Simulation summary

At the r2SCAN+rVV10 level, cubic nickel diselenide shows a spin magnetic moment of Ni of 1.19 Bohr magnetons.

According to hybrid DFT (HSE06), chalcopyrite copper aluminum disulfide has an elastic tensor component C33 of 115 GPa, an elastic tensor component C44 of 50.1 GPa and an elastic tensor component C66 of 49.3 GPa.

According to AM05, dicalcium nitride (Ca2N) (space group R-3m, No. 166) has an elastic tensor component C33 of 56.6 GPa, an elastic tensor component C44 of 3.5 GPa and an elastic tensor component C66 of 37.5 GPa.

According to rVV10, spinel sodium molybdate has a formation enthalpy of -2.24 eV atom⁻¹. Measurements on it find a formation enthalpy of -1468.1 kJ/mol (298 K).